How well do first-principles methods describe CaMnF6 (R-3)?

### Lattice constant a
| source | value | notes |
|---|---|---|
| r2SCAN | 5.142 Å | calculated |
| PBEsol | 5.391 Å | calculated |
| expt. | 5.21 Å | LiSbF6 type |

### Density
| source | value | notes |
|---|---|---|
| r2SCAN+U | 3.13 g/cm³ | calculated |
| r2SCAN | 3.14 g/cm³ | calculated |
| HSE06 | 2.769 g/cm³ | calculated |
| expt. | 3.07 g/cm³ | LiSbF6 type, powder, X-ray density |

### Lattice constant c
| source | value | notes |
|---|---|---|
| r2SCAN | 14.21 Å | calculated |
| PBEsol | 14.03 Å | calculated |
| expt. | 14.13 Å | LiSbF6 type |